First-principles data

NH4In8(PH4)I10 [P1, triclinic] was studied in DD-RSH-CAM with spin-orbit coupling, where its computed smallest vertical gap relative to the band gap E_g, both from DD-RSH-CAM equals 0.10 eV.